| Compound | Space group | Case | Theory | Remark | Result |
|---|---|---|---|---|---|
| Ir8Pt | I4/mmm | neutral Ir vacancy (next to 11 Ir and 1 Pt), 27-atom cell | vdW-DF2 | - | near-Fermi-level density of states (DOS, window half-width ≈ 0.4 eV) 1.058 states/eV per atom |
| NbMnIrAl | F-43m | - | r²SCAN | doubtful: the average over energy may be far from the value at the Fermi level itself, and can even change the other way | near-Fermi-level density of states (DOS, window half-width ≈ 0.4 eV) 0.159 states/eV per atom |
| tetragonal Y₂Pd₅Si₂ | P4/mmm | substitutional Bi impurity at the Si site (BiSi), substitution level 1/8 | HSE06 | - | near-Fermi-level density of states (DOS, window half-width ≈ 0.4 eV) 0.259 states/eV per atom |
| rhombohedral AgAl₆ | R-3m | substitutional Pb impurity at the Ag site (PbAg), substitution level 1/4 | HSEsol | - | near-Fermi-level density of states (DOS, window half-width ≈ 0.4 eV) 0.313 states/eV per atom |
| trigonal Pd₆Ge₂S | P31m | - | vdW-DF-cx | - | near-Fermi-level density of states (DOS, window half-width ≈ 0.4 eV) 0.400 states/eV per atom |
| orthorhombic SnSi₅CGe₅ | Pmm2 | - | GFN1-xTB (tight binding) | - | near-Fermi-level density of states (DOS, window half-width ≈ 0.4 eV) 0.087 states/eV per atom |
| D022 VAl₃ | I4/mmm | substitutional Ga impurity at the vanadium site (Ga_V), substitution level 1/9 | PBEsol | - | near-Fermi-level density of states (DOS, window half-width ≈ 0.4 eV) 0.429 states/eV per atom |
| OsAlO4 | P21/c | - | r²SCAN | - | near-Fermi-level density of states (DOS, window half-width ≈ 0.4 eV) 0.376 states/eV per atom; spin polarization around the Fermi energy -25.93 %; maximum local spin moment 0.803 μB |
| antifluorite K₂OsBr₆ | - | neutral interstitial H atom (Hᵢ), supercell of 36 atoms | TASK | - | near-Fermi-level density of states (DOS, window half-width ≈ 0.4 eV) 0.344 states/eV per atom; spin polarization around the Fermi energy -99.91 %; total magnetization of the cell 9 μB; maximum local spin moment 1.708 μB |
| tetragonal Mn₂FeNi | I-4m2 | - | PBEsol | doubtful | near-Fermi-level density of states (DOS, window half-width ≈ 0.4 eV) 1.030 states/eV per atom; spin polarization around the Fermi energy 2.26 % |
| Ti2CoNi2Si10 | R-3m | neutral Si vacancy (next to 3 Ni, 6 Si and 1 Ti), 45-atom cell | LDA | - | near-Fermi-level density of states (DOS, window half-width ≈ 0.4 eV) 0.364 states/eV per atom |
| tetragonal HfPt₆Al | P4/mmm | - | rev-vdW-DF2 | - | near-Fermi-level density of states (DOS, window half-width ≈ 0.4 eV) 0.479 states/eV per atom |
| hexagonal Hf₅Sn₄ | P6₃/mcm | substitutional Bi impurity at the Sn site (BiSn) (8-fold site), substitution level 1/16 | r²SCAN | - | near-Fermi-level density of states (DOS, window half-width ≈ 0.4 eV) 0.458 states/eV per atom |
| cubic TaV₂Ru | F-43m | - | OFR2 | - | near-Fermi-level density of states (DOS, window half-width ≈ 0.4 eV) 0.781 states/eV per atom |
| tetragonal ZrTiPt₂Pd₄ | P4/mmm | - | WC | doubtful: the average over energy may be far from the value at the Fermi level itself, and can even change the other way | near-Fermi-level density of states (DOS, window half-width ≈ 0.4 eV) 0.565 states/eV per atom |
| tetragonal CoPd₅As | P4/mmm | neutral interstitial As (Asᵢ), supercell of 28 atoms | PBEsol | - | near-Fermi-level density of states (DOS, window half-width ≈ 0.4 eV) 0.768 states/eV per atom; spin polarization around the Fermi energy -10.07 %; total magnetization of the cell 1.592 μB; maximum local spin moment 2.191 μB |